DFT results

MgLa7 [Fm-3m, #225], neutral lanthanum on the magnesium site, 32-atom supercell, Mg-rich conditions by SevenNet-0 (machine-learned potential) -> ΔE_f 0.04 eV
Sn3Ge4SeTe6 [Cm, #8], neutral germanium vacancy defect (site 1 of 4), supercell size: 42 atoms, reference: pure elements by r2SCAN (remark: doubtful) -> ΔE_f 0.09 eV
ordered Sn0.1875Ge0.6875Si0.125 [P3m1, #156], aluminum-for-tin substitution (site 1 of 3), 1-in-9 replacement by r2SCAN -> unit-cell edge length a 4.076 Å, c-axis lattice parameter 27.03 Å, relative change in mean atomic volume -1.343 %
Na [Im-3m, #229] by PBEsol -> density of states within about 0.4 eV of the Fermi energy 0.485 states/eV per atom